Computed values

InP [#216], ordered alloy with Sn substituting for 1 of 8 In atoms, neutral In$_{7}$SnP$_{8}$ supercell, space group F$\bar{4}$3m, (111)[11$\bar{2}$] shear, all other stress components relaxed by r2SCAN meta-GGA → shortest In–P bond length at peak stress among bonds present in the unstrained crystal 2.54 Å, maximum In–P bond length at peak stress (bonds as defined in the unstrained crystal) 2.67 Å, shortest Sn–P bond length at peak stress among bonds present in the unstrained crystal 2.56 Å, maximum Sn–P bond length at peak stress (bonds as defined in the unstrained crystal) 2.64 Å